Calculations on orthorhombic Zn3CdSe4 (space group Amm2, orthorhombic) with DFT-r2SCAN yield a slope of the VB edge energy vs. temperature at T = 300 K in a fixed cell of 0.15 meV/K, a zero-point renormalization of the valence band maximum at fixed lattice parameters of 33 meV and a fixed-lattice ΔE_VBM(300 K) of 65 meV.
With HSE06+SOC, we obtain for PtSe2 (space group R-3m) a S (undoped, 300 K) of -374 μV K⁻¹, a S (undoped, 600 K) of -225 μV K⁻¹ and a S (undoped, 900 K) of -174 μV K⁻¹.
With DFT-r2SCAN, we obtain for barite-type europous sulfate an energy above the hull (EAH) of 0.0 meV/atom, a cohesive energy E_c of 5.10 eV/atom and a density of 5.36 g/cm3. Measurements on EuSO4 (Pnma) find a density of 5.38 g/cm³ (BaSO4 type, X-ray diffraction).
Calculations on orthorhombic neodymium cobalt oxide (for T = 600 K) with r²SCAN+U yield a median mean free path of heat-carrying phonons of 25 nm, a median group velocity of heat-carrying phonons of 3.2 km s⁻¹ and a median lifetime of heat-carrying phonons of 7.3 ps.
With r²SCAN+rVV10 and r²SCAN, we obtain for hexagonal MoWSe3S (space group P-6m2, hexagonal) a square of the largest thickness-shear coupling factor k of 0.1 %, a highest e_31,f under substrate clamping of 0.11 C/m² and an energy harvesting figure of merit in the optimum orientation of 0.09 GPa.
Calculations on hexagonal holmium trihydroxide (space group P6_3/m, hexagonal) with DFT-r2SCAN yield a gravimetric heat capacity at constant volume (298 K) of 0.501 kJ/(kg K).
Calculations on thiospinel magnesium thiochromite (for T = 600 K) with DFT-r2SCAN yield a lattice component of thermal conductivity (κ_l) of 9.5 W/m·K, an isotopically pure κ_ph of 9.6 W/m·K, a lattice thermal conductivity at a crystallite size of 100 nm of 5.6 W/m·K, a phononic thermal diffusivity of 4.5 mm²/s, a volumetric heat capacity at constant volume of 2.12 MJ/(m³ K) and a heat-capacity-weighted anharmonic linewidth (% of frequency) of 1.1.
With DFT-r2SCAN, we obtain for monoclinic MoTa12O33 (space group C2, monoclinic) (remark: signs depend on the cell's orientation) a Pockels coefficient r32 of -0.25 pm/V, a Pockels coefficient r12 of 0.22 pm/V, a Pockels coefficient r41 of 0.15 pm/V, a Pockels coefficient r22 of -0.15 pm/V, a Pockels coefficient r63 of 0.15 pm/V and a Pockels coefficient r43 of -0.06 pm/V.
With DFT-r2SCAN, we obtain for monoclinic Nb2Mg3O8 (space group C2/m, monoclinic) an E_f of -2.95 eV/atom.
Calculations on Ba3ZnRu2O9 (space group P-3m1) with DFT-r2SCAN yield a one-dimensional r.m.s. amplitude of vibration of barium atoms at 298 K of 0.073 Å, a one-dimensional r.m.s. amplitude of vibration of zinc atoms at 298 K of 0.078 Å, a one-dimensional r.m.s. amplitude of vibration of ruthenium atoms at 298 K of 0.053 Å and a one-dimensional r.m.s. amplitude of vibration of oxygen atoms at 298 K of 0.082 Å.
Calculations on monoclinic In2HgCu2S5 (space group Cm, monoclinic) with r²SCAN+SOC (remark: The undoped crystal's own electrons and holes change the coefficient by 10 μV/K or more up to 10¹⁹ per cm³ at 300 K, up to 10²⁰ at 600 K and up to 10²⁰ at 900 K, and the second set's often at heavier doping and lower temperature too. Those values, of which some even have their sign reversed, hang on the gap, and on giving electrons and holes the same relaxation time. r2SCAN usually makes a gap too narrow. HSE06 gives these bands a gap of 0.75 eV) yield a thermopower of the undoped material at 300 K assuming DOS-proportional scattering of -45 μV K⁻¹, a thermopower of the undoped material at 600 K assuming DOS-proportional scattering of -40 μV K⁻¹ and a thermopower of the undoped material at 900 K assuming DOS-proportional scattering of -39 μV K⁻¹.
Calculations on orthorhombic Tm2BaO4 (space group Pnma, orthorhombic) (for T = 300 K) with DFT-r2SCAN yield a grain-interior phonon thermal conductivity parallel to a at 100 nm grain size of 3.2 W/m·K, a κ_L ∥ b (within one 100 nm grain) of 7.8 W/m·K and a lattice thermal conductivity along the c axis within a single 100 nm grain of 2.8 W/m·K.